Simulation summary

r²SCAN+rVV10 with HSE06 band edges run on R-3m AgScO2(01-12) on Pm-3m SrTiO3(110) finished: barrier height for holes going from AgScO2 to SrTiO3 = 0.909 eV, barrier height for electrons going from SrTiO3 to AgScO2 = 1.10 eV
r²SCAN+rVV10 with HSE06 band edges run on ZnO (10-10) [P6_3mc]/Cu2HgSiSe4 (110) [Pmn2_1] finished: barrier height for holes going from ZnO to Cu2HgSiSe4 = -1.37 eV, barrier height for electrons going from Cu2HgSiSe4 to ZnO = 0.114 eV
r²SCAN+rVV10 with HSE06 band edges run on Fm-3m Mg2Si(110) on R-3m RbLaO2(0001), fit 4 finished: barrier height for holes going from Mg2Si to RbLaO2 = -0.102 eV, barrier height for electrons going from RbLaO2 to Mg2Si = -4.31 eV
r²SCAN+rVV10 with HSE06 band edges run on CsF (100) [Fm-3m]/InGaO3 (11-20) [P6_3/mmc] finished: barrier height for holes going from CsF to InGaO3 = -2.25 eV, barrier height for electrons going from InGaO3 to CsF = 1.80 eV
r²SCAN+rVV10 with HSE06 band edges run on I41/amd TiO2(112) on Pnma Bi2S3(100) finished: barrier height for holes going from TiO2 to Bi2S3 = -2.18 eV, barrier height for electrons going from Bi2S3 to TiO2 = -0.209 eV
r²SCAN+rVV10 with HSE06 band edges run on MgCl2 (0001) [P-3m1]/Ca2Pt3O8 (0001) [R-3m] finished: barrier height for holes going from MgCl2 to Ca2Pt3O8 = -4.73 eV, barrier height for electrons going from Ca2Pt3O8 to MgCl2 = -0.690 eV
r²SCAN+rVV10 with HSE06 band edges run on Rb2Te (111) [Fm-3m]/MoSe2 (0001) [P6_3/mmc] finished: barrier height for holes going from Rb2Te to MoSe2 = 0.947 eV, barrier height for electrons going from MoSe2 to Rb2Te = 2.07 eV
r²SCAN+rVV10 with HSE06 band edges run on P212121 BaSiO3(001) on Cmc21 Si2N2O(110) finished: barrier height for holes going from BaSiO3 to Si2N2O = -0.297 eV, barrier height for electrons going from Si2N2O to BaSiO3 = -0.488 eV